Calculated properties

r2SCAN+rVV10 predicts that amorphous Si79Sr16Mg5 oxynitride with 54% N (remark: a learned potential made the glass; this method failed its lab check; its conductivities tend to be low) has an Allen–Feldman κ at 100 K of 0.399 W/(m K), an Allen–Feldman κ at 150 K of 0.601 W/(m K), an Allen–Feldman κ at 200 K of 0.749 W/(m K), an Allen–Feldman κ at 250 K of 0.859 W/(m K), an Allen–Feldman κ at 400 K of 1.05 W/(m K) and an Allen–Feldman κ at 500 K of 1.12 W/(m K). r2SCAN+rVV10 gives amorphous Si81La19 oxide (remark: a learned potential made the glass; this method failed its lab check; its conductivities tend to be low) an Allen–Feldman κ at 100 K of 0.363 W/(m K), an Allen–Feldman κ at 150 K of 0.497 W/(m K), an Allen–Feldman κ at 200 K of 0.592 W/(m K), an Allen–Feldman κ at 250 K of 0.662 W/(m K), an Allen–Feldman κ at 400 K of 0.791 W/(m K) and an Allen–Feldman κ at 500 K of 0.839 W/(m K). r2SCAN+rVV10 predicts that amorphous Si₀.₉₂H₀.₀₈ (mass density 2.414 g cm⁻³) (remark: a learned potential made the glass; this method failed its lab check; its conductivities tend to be low) has an Allen–Feldman κ at 600 K of 0.800 W/(m K). r2SCAN+rVV10 gives amorphous S₄₈Te₄₇Sb₅ (remark: a learned potential made the glass; this method failed its lab check; its conductivities tend to be low) an Allen–Feldman κ at 600 K of 0.149 W/(m K). r2SCAN+rVV10 predicts that amorphous Al₂O₃-TiO₂-Ta₂O₅ (molar ratio 72.6:23:4.4) (remark: a learned potential made the glass; this method failed its lab check; its conductivities tend to be low) has an Allen–Feldman κ at 600 K of 1.69 W/(m K). r2SCAN+rVV10 gives amorphous Si₀.₄₆N₀.₄₆H₀.₀₈ (mass density 2.984 g cm⁻³) (remark: a learned potential made the glass; this method failed its lab check; its conductivities tend to be low) an Allen–Feldman κ at 100 K of 0.480 W/(m K), an Allen–Feldman κ at 150 K of 0.765 W/(m K), an Allen–Feldman κ at 200 K of 0.980 W/(m K), an Allen–Feldman κ at 250 K of 1.14 W/(m K), an Allen–Feldman κ at 400 K of 1.41 W/(m K) and an Allen–Feldman κ at 500 K of 1.50 W/(m K). r2SCAN+rVV10 predicts that amorphous C61B24N15 at 3.048 g/cm³ (remark: a learned potential made the glass; the glass is under strong stress; this method failed its lab check; its conductivities tend to be low) has an Allen–Feldman κ at 100 K of 0.452 W/(m K), an Allen–Feldman κ at 150 K of 0.887 W/(m K), an Allen–Feldman κ at 200 K of 1.34 W/(m K), an Allen–Feldman κ at 250 K of 1.76 W/(m K), an Allen–Feldman κ at 400 K of 2.64 W/(m K) and an Allen–Feldman κ at 500 K of 2.99 W/(m K). r2SCAN+rVV10 gives amorphous Se₈₆Ge₁₄ (remark: a learned potential made the glass; this method failed its lab check; its conductivities tend to be low) an Allen–Feldman κ at 100 K of 0.118 W/(m K), an Allen–Feldman κ at 150 K of 0.124 W/(m K), an Allen–Feldman κ at 200 K of 0.126 W/(m K), an Allen–Feldman κ at 250 K of 0.128 W/(m K), an Allen–Feldman κ at 400 K of 0.129 W/(m K) and an Allen–Feldman κ at 500 K of 0.129 W/(m K).